Simulation summary

Within DFT-r2SCAN, Ga solute atom at the Σ3 (112) symmetric tilt grain boundary about [11̄0] in fcc Al (substitutional at the most compressed Al site, one solute per 0.78 nm²) (remark: this method missed its lab check) is found to have a segregation energy ΔE_seg from a bulk Al substitutional site (negative if bound) of -0.10 eV.